{"formula": "IrPd₃Si₄", "sg": "P4mm, tetragonal", "xc": "r²SCAN", "E_form [eV/atom]": -0.50}